DFT results

* nickel monoaluminide (space group R-3m), +1.6% uniaxial strain along [1-100], other dimensions held: PBEsol mean nearest-neighbor separation 2.485 Å, minimum distance from Al to its nearest neighbors 2.485 Å, longest Al bond length in the first coordination shell 2.733 Å
* TaNb2C3 (space group Immm), on the lattice of TaNb2N3: PBE mean nearest-neighbor separation 2.204 Å, average distance from the C site to its 6 nearest neighbors 2.211 Å
* Cr2MoO9 (space group P-3m1), on the lattice of Re2MoO9: PBEsol (remark: doubtful) mean nearest-neighbor separation 1.868 Å, average distance from the Cr site to its 6 nearest neighbors 1.862 Å
* Li2ZnNbO4 (space group P-6m2), on the lattice of Li2ZnVO4: PBE mean nearest-neighbor separation 1.919 Å, average distance from the Nb site to its 5 nearest neighbors 1.944 Å
* CdZnHg2Te4 (space group P-42m), +3% uniaxial strain along [001], other dimensions held: PBEsol mean nearest-neighbor separation 2.742 Å, minimum distance from Cd to its nearest neighbors 2.835 Å, longest Cd bond length in the first coordination shell 2.835 Å
* NaAgO (space group I4/mmm), +2% uniaxial strain along [001], other dimensions held: PBE mean nearest-neighbor separation 2.187 Å, minimum distance from Na to its nearest neighbors 2.393 Å, longest Na bond length in the first coordination shell 2.411 Å
* ZrTaCSi (space group R3m), on the lattice of TiTaCSi: r2SCAN mean nearest-neighbor separation 2.285 Å, average distance from the Zr site to its 3 nearest neighbors 2.226 Å
* InSe (space group I4/mcm), -3% uniaxial strain along [001], other dimensions held: r2SCAN mean nearest-neighbor separation 2.784 Å, minimum distance from In to its nearest neighbors 2.609 Å, longest In bond length in the first coordination shell 3.433 Å
* ordered Si0.5Ge0.5 (space group Cm), +1.5% shear strain between [001] and [010]: PBEsol mean nearest-neighbor separation 2.391 Å, minimum distance from Ge to its nearest neighbors 2.395 Å, longest Ge bond length in the first coordination shell 2.453 Å
* MoSe2, sheet: PBEsol mean nearest-neighbor separation 2.517 Å, thickness t measured between outermost atomic centres 3.330 Å, lattice parameter a 3.270 Å, average distance from the Se site to its 3 nearest neighbors 2.517 Å
* TiPtSi2 (space group Pmn2_1), +1.5% biaxial strain in the (001) plane, other dimensions held: PBE mean nearest-neighbor separation 2.573 Å, minimum distance from Ti to its nearest neighbors 2.637 Å, longest Ti bond length in the first coordination shell 2.782 Å
* Zn2NCl (space group R3m), +2% biaxial strain in the (0001) plane, other dimensions held: PBE+D3(BJ) mean nearest-neighbor separation 2.065 Å, minimum distance from Cl to its nearest neighbors 2.447 Å, longest Cl bond length in the first coordination shell 2.447 Å
* ZnAl2GeN4 (space group Pm), on the lattice of ZnAl2SnN4: PBEsol mean nearest-neighbor separation 1.916 Å, average distance from the Ge site to its 4 nearest neighbors 1.929 Å
* tin selenide, sheet, +4.5% biaxial strain in its plane: PBEsol mean nearest-neighbor separation 2.681 Å, thickness t measured between outermost atomic centres 2.680 Å, minimum distance from Se to its nearest neighbors 2.681 Å, longest Se bond length in the first coordination shell 3.365 Å
* HfCo2Cu (space group P3m1), on the lattice of TiCo2Cu: PBEsol mean nearest-neighbor separation 2.423 Å, average distance from the Hf site to its 12 nearest neighbors 2.650 Å
* ZrSnSe4, sheet: PBEsol mean nearest-neighbor separation 2.681 Å, thickness t measured between outermost atomic centres 3.195 Å, lattice parameter a 3.718 Å, cell parameter along the b axis 6.664 Å, average distance from the Zr site to its 6 nearest neighbors 2.686 Å